PBEsol gives CsRb2KS2 (P-4m2, #115) a static dielectric constant of 7. optB86b-vdW gives In2GaTe3 (P-3m1, #164) (+1% equibiaxial strain in (0001)) a density of states within about 0.2 eV of the Fermi level of 0.403 states/eV per atom. HISS gives In4BP4As (I-4m2, #119) (external pressure of 1 GPa) a theoretical band gap of 1.1 eV. HLE17 gives K2YSbTe4 (P2/m, #10) (remark: doubtful) a hole mass (harmonic mean over directions) of 0.686 m_e. r2SCAN gives Y2S (P63mc, #186) (lattice parameters set to Sc2S values) a density of states within about 0.2 eV of the Fermi level of 0.545 states/eV per atom, a Drude plasma energy (mean over directions) of 2.246 eV, a Drude plasma energy (in the basal plane) of 2.387 eV, a Drude plasma energy (along c) of 1.935 eV, a resistivity times mean free path, ρλ (mean over directions) of 31.06 10⁻¹⁶ Ω m² and a resistivity times mean free path, ρλ (in the basal plane) of 27.44 10⁻¹⁶ Ω m². r2SCAN predicts that Ag4IClBr2 (I-4, #82) (remark: without LO-TO splitting) has a highest zone-center phonon of 175 cm⁻¹. HSE06 predicts that MgHg3S2Te2 (Pm, #6) has a theoretical smallest direct gap of 0.421 eV. MACE-MPA-0 (machine-learned potential) predicts that ScAu5Si (P4/mmm, #123) (remark: without LO-TO splitting) has a highest zone-center phonon of 223 cm⁻¹. LDA gives CaAg5Ga (I-4m2, #119) a theoretical band gap of 0.0 eV. HSE06 gives LaCo2B2 (I4/mmm, #139) (-3% (001) biaxial strain, out-of-plane dimension fixed) a lowest optical phonon at the zone centre (negative if imaginary) of 133.4 cm⁻¹. PBEsol+DMFT gives BaCu3O4 (Cmmm, #65) (uniaxial strain ∥ [001]: +4.5%, transverse dimensions constant) a largest lasting moment of a d shell in the paramagnet of 0.454 μB, a largest instantaneous moment of a d shell of 0.911 μB and a mass enhancement of the quasiparticles of 3.158. HSE03 predicts that CdBe2S3 (I-4m2, #119) has a theoretical band gap of 3.6 eV.